[DFT (PBEsol)] Ba₂NH in P3̄m1, no. 164, nitrogen-site sulfur (SN), 1 in 9 (remark: doubtful): net spin magnetization integrated over the cell = 0.331 μB, largest on-site spin moment = 0.006 μB